At the rSCAN level, CdMnTe2 (space group R3m) (remark: not the ground state) shows a net magnetization of 1.2 μ_B/atom.
At the PBE0@PBE level, Mg2Zn2SSe3 (space group P3m1) (-1% biaxial strain in the (0001) plane) shows a calculated lowest direct bandgap of 3.662 eV.
According to DFT (PBE), Ga2Al2NP3 (space group Cm) has a me* of 0.20 m_0.
According to PET-OMat-S (machine-learned potential), Sb2Se8I (space group I422) has a cell volume per atom of 30 Å^3/atom.
At the HSE06 hybrid DFT level, GeSiC2 (space group P3m1) ((0001)-plane biaxial strain: -1%) shows a calculated VBM–CBM gap of 2.7 eV.
At the DFT (PBEsol) level, AgInSi (space group I4mm) shows a density ρ of 7.426 g/cc, a mean NN distance of 2.840 Å, a lattice parameter a of 3.031 Å and a lattice constant c of 12.21 Å.
At the rev-vdW-DF2 level, InB5P6 (space group Amm2) shows a near-Fermi-level density of states (DOS, window half-width ≈ 0.4 eV) of 0.095 states/eV per atom.
At the DFT (PBEsol) level, Bi4PO4Br (space group C2/m) (remark: without LO-TO splitting) shows a maximum zone-center phonon frequency (no LO-TO splitting) of 481 cm^-1.